First-principles data

[optB86b-vdW] LuTaN2O in Ima2: electron effective mass m* = 0.51 m₀
[GGA-PBEsol] hexagonal Ni6Ge2Si in #189 (remark: without LO-TO splitting): highest-frequency Γ mode without LO–TO splitting = 401 cm-1
[r²SCAN] rhombohedral LiLuS2 in #166: a = 3.818 angstrom, cell length c = 18.44 angstrom, crystal density = 5.267 g cm⁻³, average nearest-neighbor distance ⟨d_NN⟩ = 2.680 angstrom, average nearest-neighbor distance around Li (CN = 6) = 2.701 angstrom; vs observed: a = 3.813, c = 18.41 Å (α-NaFeO2 type, X-ray diffraction)
[SOGGA] rhombohedral Al4PAs2Sb in #160, +3% [0001] uniaxial strain, lateral dimensions fixed: calculated band-gap energy = 0.19 eV
[GGA-PBEsol] monoclinic Al2Si2O7 in #12: V/N = 9.8 Å³/atom
[GGA-PBEsol] Tl2TeSeO6F2 in Pm: calculated band-gap energy = 1.45 eV
[HSE] Au2InPd2Sb in P-4m2: DOS within ~0.2 eV of E_F = 0.405 states/eV per atom
[MVS] orthorhombic Rb3TaSe2Po2 in #42: electron effective mass m* = 1.02 m₀
[MACE-MPA-0 (machine-learned potential)] orthorhombic HfNbRuCu in #47: V/N = 16.2 Å³/atom
[HISS] TaAs2 in P4/nmm: DOS within ~0.2 eV of E_F = 0.318 states/eV per atom
[GGA-PBEsol] orthorhombic MgZn4SeTe4 in #44: calculated E_g (direct) = 1.250 eV
[TPSSh] rhombohedral KLu2FeO6 in #148: calculated band-gap energy = 1.79 eV
[rVV10] monoclinic HfSnTiSe6 in #8: V/N = 26.0 Å³/atom
[MS1] orthorhombic TiTaCo2Si2 in #38, -1.2% equibiaxial strain in (010): V/N = 12.8 Å³/atom
[PET-MAD-S 1.6 (machine-learned potential)] orthorhombic SrMg3Ga in #63: ΔE_f = -0.18 eV atom⁻¹
[GGA-PBEsol] C49 HfSi2, P = 8 GPa: min. optical phonon freq. at Γ (imag. as negative) = 128.1 cm-1